DFT results

formula  symmetry  case  functional  remark  result
MgCd2O3  Cmc21  Zn substituting for Cd, 1 in 12  PBEsol  -  substitution energy E_sub -0.76 eV
K2BaCuN6O12  Fmmm  neutral K vacancy, 44-atom cell  HISS  doubtful  calculated widest DOS gap near the Fermi level EF 2.484 eV
triclinic AuAs2OF11  P1, triclinic  middle impurity pair  LDA  doubtful: it includes the strain energy of another functional's geometry  E(pair) − E(isolated defects) 0.066 eV
monoclinic BaInTaO5  C2/c, monoclinic  point defect V_Ba (q = 0), supercell of 32 atoms  HSE06  -  average displacement of first-nearest-neighbor atoms away from the defect site 0.110 Å; largest displacement of a host atom 0.403 Å
tetragonal Pt8Ga  I4/mmm, tetragonal  point defect Ag_Pt (next to 2 Ga and 10 Pt), substitution level 1/24  SevenNet-l3i5 (machine-learned potential)  -  substitution energy E_sub 0.37 eV
cubic Na4Cd4AsP3  P-43m, cubic  -  PET-MAD-S 1.6 (machine-learned potential)  -  S-wave velocity of the polycrystalline material 2.575 km/s; θD^el 303.8 K
monoclinic HfPtSe2Te2  Cm, monoclinic  two-dimensional crystal, 3 monolayers  LDA  doubtful  vacuum work function 5.08 eV
monoclinic Sn2Si6C2Ge5P  Cm, monoclinic  middle impurity pair  r2SCAN  -  length of lattice vector a 22.34 Å; b lattice parameter 7.677 Å; c-axis lattice parameter 7.710 Å; shortest P–P distance 5.009 Å
tetragonal ScTiNi4Al2  P4/mmm, tetragonal  point defect Zr_Ti, substitution level 1/4  PET-OMat-S (machine-learned potential)  -  substitution energy E_sub 0.09 eV
orthorhombic SeS (selenium monosulfide)  P212121, orthorhombic  point defect N_S (site 2 of 2), substitution level 1/16  TM  doubtful: it includes the strain energy of another functional's geometry  substitution energy E_sub 2.38 eV
monoclinic Sc4AgAuHgAl  C2/m, monoclinic  -  PET-MAD-S 1.6 (machine-learned potential)  -  K0 83 GPa
orthorhombic In2Ga3As4Bi  F222, orthorhombic  -  PBEsol  -  calculated band-gap energy 0.00 eV
powellite (calcium molybdenum oxide)  -  (001) facet, film 11.3 angstroms in thickness  r2SCAN  -  valence band maximum below the vacuum level 7.72 eV
HfZrIr2W2  Imm2  -  r2SCAN  -  mean Ir–neighbor distance (6 nearest neighbors) 2.674 Å
InSb3STe5  Cm  sheet, 3 layers  r2SCAN+D3(BJ)  doubtful  E_vac − E_CBM 4.85 eV
V2ZnN  P63/mmc  (10-10) surface, 5.0 Å film  r2SCAN  -  vacuum work function 4.05 eV